Compound & Symmetry & Theory & Result \\
\hline
FrAgNpSe3 & Cmcm & r²SCAN+rVV10 & mean Bader charge (Fr) 0.81 e; mean Bader charge (Ag) 0.18 e; mean Bader charge (Np) 1.89 e; mean Bader charge (Se) -0.96 e \\
Rb2NpI2Br4 & I4/mmm & r²SCAN+U & mean Bader charge (Rb) 0.89 e; mean Bader charge (Np) 2.08 e; mean Bader charge (I) -0.62 e; mean Bader charge (Br) -0.65 e \\
RbPa(PO4)2 & P-3 & r2SCAN meta-GGA & mean Bader charge (Rb) 0.92 e; mean Bader charge (Pa) 3.15 e; mean Bader charge (P) 3.86 e; mean Bader charge (O) -1.48 e \\
PdAu2Zn4 & Cmmm & r2SCAN meta-GGA & mean Bader charge (Pd) -0.52 e; mean Bader charge (Au) -0.76 e; mean Bader charge (Zn) 0.51 e \\
Ir & P42/mnm & r2SCAN meta-GGA & mean Bader charge (Ir) 0.00 e \\
Ti5Pt2C3 & R-3m & r2SCAN meta-GGA & mean Bader charge (Ti) 1.65 e; mean Bader charge (Pt) -1.22 e; mean Bader charge (C) -1.93 e \\
ordered Hf2BiAs0.5P0.5 & P-3m1 & r2SCAN meta-GGA & mean Bader charge (Hf) 1.57 e; mean Bader charge (Bi) -1.21 e; mean Bader charge (As) -1.86 e; mean Bader charge (P) -2.01 e \\
C6H5AgN2O2S & P21/c & r²SCAN+rVV10 & mean Bader charge (Ag) 0.58 e; mean Bader charge (C) 0.62 e; mean Bader charge (O) -1.26 e; mean Bader charge (N) -1.28 e; mean Bader charge (H) 0.13 e; mean Bader charge (S) 0.11 e \\
Ba2CoBr6 & P21/c & r²SCAN+U+rVV10 & mean Bader charge (Ba) 1.57 e; mean Bader charge (Co) 1.13 e; mean Bader charge (Br) -0.71 e \\
Ni12ZnIn3 & P4/mmm & r2SCAN meta-GGA & mean Bader charge (Ni) -0.16 e; mean Bader charge (Zn) 0.31 e; mean Bader charge (In) 0.54 e \\
Sr2Pt4Si3Sb & P-4m2 & r2SCAN meta-GGA & mean Bader charge (Sr) 1.42 e; mean Bader charge (Pt) -1.32 e; mean Bader charge (Si) 0.67 e; mean Bader charge (Sb) 0.42 e \\
RbKCdCl4 & I4mm & r²SCAN+rVV10 & mean Bader charge (Rb) 0.88 e; mean Bader charge (K) 0.89 e; mean Bader charge (Cd) 1.22 e; mean Bader charge (Cl) -0.75 e \\